DFT-r2SCAN predicts that W substituting for Al at the (101)[010] symmetric tilt grain boundary in θ-CuAl2 (one solute atom per 0.92 nm²) (remark: not checked against measurements; a lower structure of the clean boundary exists) has an energy of the solute at its most stable segregation site minus that on a substitutional site in bulk CuAl₂ of -0.19 eV.